the reaction MoO2Cl2* + B* → MoO2Cl* + BCl* on Mo(110) precovered with 23.2 B per nm², 1.12 nm² cell
functional: harmonic transition-state theory on r²SCAN+rVV10//rev-vdW-DF2
remark: the same calculation in rev-vdW-DF2 missed its lab check on clean surfaces' barriers; the barrier may be far too high, as the path may not begin at the reactant's lowest pose; may be too fast, as any rise to the separated fragments isn't counted
log₁₀(k_1/s⁻¹), forward step, per site with θ = 1 for each adsorbed reactant, T = 200 °C: -12.2
log₁₀(k_1/s⁻¹), forward step, per site with θ = 1 for each adsorbed reactant, T = 300 °C: -7.6
log₁₀(k_1/s⁻¹), forward step, per site with θ = 1 for each adsorbed reactant, T = 400 °C: -4.4

H-transfer step from adsorbed NHN to the Ru(10-15) surface, NHN* → N₂* + H*
functional: harmonic transition-state theory on r²SCAN+rVV10//rev-vdW-DF2
remark: the same calculation in rev-vdW-DF2 missed its lab check on barriers
log10 of the forward rate constant in s⁻¹ at 200 °C: 3.2
log10 of the forward rate constant in s⁻¹ at 300 °C: 5.0
log10 of the forward rate constant in s⁻¹ at 400 °C: 6.2
log10 of the reverse rate constant in s⁻¹ at 300 °C, per site at unit coverages: 1.0

Cl-transfer step from adsorbed Zn(C₂H₅)Cl to the Ir(111) surface, Zn(C₂H₅)Cl* → Zn(C₂H₅)* + Cl*
functional: harmonic transition-state theory on RPBE//rev-vdW-DF2
remark: a bond is so stretched that an adsorbate may be little more than its pieces
log10 of the forward rate constant in s⁻¹ at 200 °C: 12.3
log10 of the forward rate constant in s⁻¹ at 300 °C: 12.3
log10 of the forward rate constant in s⁻¹ at 400 °C: 12.4

reaction SiH* → H* + Si* on Si-terminated hexagonal MoSi2(10-11)
functional: harmonic transition-state theory on rev-vdW-DF2
remark: this method missed its lab check on barriers
log10 of the forward rate constant in s⁻¹ at 200 °C: 7.2
log10 of the forward rate constant in s⁻¹ at 300 °C: 8.2
log10 of the forward rate constant in s⁻¹ at 400 °C: 9.0
log10 of the reverse rate constant in s⁻¹ at 300 °C, per site at unit coverages: 6.8

dissociation step *HCOOH → *HCO + *OH on the (211) facet of Rh
functional: harmonic transition-state theory on RPBE//rev-vdW-DF2
log10 of the forward rate constant in s⁻¹ at 200 °C: 2.7
log10 of the forward rate constant in s⁻¹ at 300 °C: 4.3
log10 of the forward rate constant in s⁻¹ at 400 °C: 5.4
log10 of the reverse rate constant in s⁻¹ at 300 °C, per site at unit coverages: 4.2
reactive sticking coefficient at 300 °C (log10): -8.9